DFT results

* SiO2-on-silicon system with (110) substrate orientation, Si atom (bonded to 1 O at 1.72 Å, 1 H at 1.73 Å and 3 Si at 2.32 to 2.36 Å; bonded to the added H; 1.2 Å into the Si from the interface) at interstitial H (charge -1; 2.6 Å into the Si from the interface) in a stack: r²SCAN ΔSCF on HSE06 geometries (remark: atoms' shifts narrowly missed their lab check; one small model of the interface; the frozen core made Si's shifts 12% too large in test molecules) Si 2p core-level binding-energy shift ΔEB from the average peak position inside the pristine silicon -0.20 eV